First-principles data

An O atom (bonded to 3 In and 1 Zn; 2.69 Å from the defect) at interstitial H (charge -1; as H on metal; nearest metals Zn at 1.6 Å, Zn at 2.4 Å, In at 2.7 Å, In at 3.3 Å and In at 3.4 Å) in amorphous In-Zn oxide (In:Zn = 2:1) was studied in r2SCAN (remark: not checked against measurements; a learned potential made the glass; usually not the lowest form at this charge; without the cell's charged background, about 0.2 eV higher per unit of positive charge; with the core hole its sign may differ), where its initial-state O 1s core-level shift (CLS) from the mean O binding energy in the defect-free film equals -0.07 eV and its initial-state O 1s core-level shift (CLS) from the same atom's binding energy in the pristine structure equals -0.32 eV.
An In atom (with a share of the trapped electrons; neighbours O at 2.15, 2.20, 2.33 and 2.34 Å; nearest metal Ga at 2.62 Å; 2.82 Å from the defect) at interstitial H (charge -1; as a hydroxyl; nearest metals Ga at 2.3 Å, Ga at 2.7 Å, Ga at 2.7 Å, Ga at 2.7 Å and In at 2.8 Å) in amorphous In-Ga-O with In:Ga = 1:5 was studied in r2SCAN ΔSCF (remark: not checked against measurements; a learned potential made the glass; metals trap two of the electrons, and in HSE06 such forms are almost never as stable as charge +1; includes a lasting rearrangement of the glass; without the cell's charged background, about 0.2 eV higher per unit of positive charge), where its ΔBE(In 3d) relative to the In mean in the defect-free film equals -0.26 eV.
Within PBEsol, V randomly substituted for Si in SiV3 (Pm-3n) (25% of Si sites, equivalent to 6.2 per 100 total lattice sites) is found to have an RMS atomic displacement from lattice sites of 0.02 angstrom and a maximum principal strain of any cell against the equal-volume ideal crystal, uncertainty up to 2 percentage points of 0.1 %.
Co replacing Ga at an edge-type threading dislocation with an a-type Burgers vector in GaN (P6_3mc) (Burgers vector 1/3⟨11-20⟩, line along [0001], glide plane (1-100), core structure: 5/7 ring, one defect per 10.4 Å of line) was studied in HSE06 on r2SCAN geometries (remark: the same calculation in r2SCAN missed its lab check in Si), where its Eb to the dislocation (Eb > 0 attractive), EF − E_VBM = 1.6 eV equals 1.79 eV and its Eb to the dislocation (Eb > 0 attractive), EF − E_VBM = 2.8 eV equals 0.55 eV.
Within rev-vdW-DF2, dissociation of adsorbed CH2N(CH2)CH2CH2N into CH2CH2N(CH2)CH2* and N* on Al-terminated Ni2Al3(10-11) is found to have a stretched C-N bond length in the TS geometry (bond breaking) of 2.29 angstrom, a magnitude of the TS imaginary frequency with the slab atoms held fixed of 420 cm-1, a net Bader charge on the adsorbate in the activated complex of -3.75 e and a ZPE correction to Ea,fwd of -0.12 eV.
Within r2SCAN, an O atom (bonded to 3 Ga; 3.68 Å from the defect) at an O vacancy (charge +2; the missing O was bonded to 3 Ga; nearest metals Ga at 1.6 Å, Ga at 2.1 Å, Ga at 2.2 Å, Ga at 3.1 Å and Ga at 3.3 Å) in amorphous-phase Ga2O3 (remark: not checked against measurements; a learned potential made the glass; includes a lasting rearrangement of the glass; without the cell's charged background, about 0.2 eV higher per unit of positive charge; with the core hole its sign may differ) is found to have an initial-state O 1s core-level shift (CLS) from the mean O binding energy in the defect-free film of -0.12 eV and an initial-state O 1s core-level shift (CLS) from the same atom's binding energy in the pristine structure of 0.04 eV.
Within RPBE//rev-vdW-DF2, the reaction Mo(N(CH3)2)4* → Mo(CH3NCH2)(N(CH3)2)3* + H* on Mo(110) precovered with 14.3 Zn per nm² (1.75 nm² cell) (remark: the barrier may be too high, as the path starts above the reactants' lowest state; it binds differently on the clean surface) is found to have a transition-state destabilisation relative to the clean surface, both energies referenced to the gas (positive = less stable) of 3.33 eV.
The etch step Cl(g) → Cl (on its neighbour Si), with none of the surface's bonds parted (the first reaction of Cl• near the Si-Si back bond of (*Si)2(*SiCl)SiCl; doped with As; As in place of a subsurface Si, two bonds from the site) on Si(100)-(2×1) passivated with one Cl per dimer atom (two per dimer) (simulation cell with a 1.18 nm² cross-section parallel to the surface) was studied in r2SCAN+rVV10 (remark: not checked against measurements; the product is barely a minimum; without the halogen atom's spin-orbit coupling), where its reaction energy referenced to the separated reactants equals -2.65 eV.
the aqueous cleavage of the Si-N bond of Si(NHSiH3)(NH2)2-NHSiH3 (a cluster model of silicon nitride) by OH⁻ with N(CH3)4⁺ (3 further explicit waters, etchant at 1 mol/L, its parts already together, associative path) was studied in ωB97M-V/SMD//B3LYP-D4 (remark: this method missed its lab check; ωB97M-V's Si-N barriers are far below those from measured etch rates), where its contribution of the gas-phase electronic energy to Δ‡G at T = 25 °C equals -38.9 kJ/mol, its continuum solvation term of the activation Gibbs energy ΔG‡ at 25 °C equals 21.5 kJ/mol, its ZPE correction to the activation free energy at 25 °C equals 9.3 kJ/mol, its thermal enthalpy term ΔH‡_therm of the Gibbs energy of activation at 25 °C equals -4.1 kJ/mol and its ΔG‡ − ΔH‡ at 25 °C (entropic term, −TΔS‡) equals 66.3 kJ/mol.
Within LC-ωPBE + transition-state theory with a kT/h prefactor, a Si dangling bond (backed by two Si and one O) near the interface of SiO2 on Si(001) under 1.5% biaxial compression (0.7 Å into the Si from interface 2, total charge 0, reaction: Si• + H2 → Si-H + H) (remark: one path at one site in one model; the released atom ends up bonded, not free; the same calculation in HSE06 missed its lab check) is found to have an order of magnitude, log10(k/s⁻¹), of the forward rate with zero-point vibrational energy correction at 125 °C of 5.6, an order of magnitude, log10(k/s⁻¹), of the forward rate with zero-point vibrational energy correction at 400 °C of 8.8, a log10 of the reverse-reaction rate per second with zero-point vibrational energy correction, 125 °C of 6.7 and a log10 of the reverse-reaction rate per second with zero-point vibrational energy correction, 400 °C of 9.4.
a freestanding HfO2 membrane with (-111) faces and 6 cation layers, derived from the monoclinic P21/c polymorph (2 H2O adsorbed on each face and 2 Gd for Hf with 1 V_O, all per 44 Å² cell, dopants in the first cation plane at a face) was studied in PBEsol on r2SCAN+rVV10 geometries (remark: the same calculation in r2SCAN+rVV10 missed its lab check), where its energy change on dopant segregation from the film center (negative if energetically preferred) equals -0.931 eV per Gd.
The recoil ejection of GeF from the surface of pristine Ge(100) in the p(2×2) buckled-dimer reconstruction after an uptake of 9.4 F atoms nm⁻² (5.927 eV recoil along the outward surface normal applied to GeF as a unit, 2 Ge-Ge and 2 Ge-F surface bonds, Ge 1.73 Å beneath the topmost atom, 1.28 nm² supercell, T = 0 K, single MD trajectory) was studied in r2SCAN molecular dynamics, where its net spin moment inside the atomic spheres of the GeF at 15.57 fs equals 0.00 μ_B, its net spin moment inside the atomic spheres of the GeF at 32.73 fs equals 0.00 μ_B, its net spin moment inside the atomic spheres of the GeF at 52.3 fs equals 0.00 μ_B, its net spin moment inside the atomic spheres of the GeF at 75.19 fs equals 0.00 μ_B, its net spin moment inside the atomic spheres of the GeF at 98.07 fs equals 0.00 μ_B and its net spin moment inside the atomic spheres of the GeF at 120.95 fs equals 0.11 μ_B.
Within ωB97X-D3(BJ), the product complex of the gas-phase protolysis Ni(Me-amd)2 + HCOOH → Ni(Me-amd)(HCOO) + HMe-amd (singlet; HMe-amd: N,N'-dimethylacetamidine, Me-amd: N,N'-dimethylacetamidinate) is found to have an entropy relative to the separated reactants at 298 K and 1 bar of -165.6 J/(mol K) and a Σq_Hirshfeld (atoms of reactant 1) of 0.28 e.
HCOOH(ads) → CHOH(ads) + O(ads) on Rh(111) at a CH2CHCH2 precoverage of 3.0 nm⁻² (1.01 nm² of surface per periodic cell) was studied in optB88-vdW//rev-vdW-DF2 (remark: not checked against measurements), where its ΔE of reaction with adsorbates at infinite separation equals 0.24 eV.
Within r2SCAN+rVV10, the point defect Ba_Ge in cristobalite-like GeSe2 (I-42d) (remark: this charge state isn't settled) is found to have a dNN(Ba–Se) at q = -2 of 3.04 angstrom and an off-center distance of the Ba dopant, charge state -2 of 0.12 angstrom.
Al(CH3CH(CH2)CH3)2* + CuCl* → Al(CH3CH(CH2)CH3)2Cl* + Cu* on the Al/Cu-terminated (101) surface of θ-CuAl2 was studied in RPBE//rev-vdW-DF2 (remark: this method puts whole depositions too far uphill), where its ΔE of reaction with adsorbates at infinite separation equals -0.21 eV.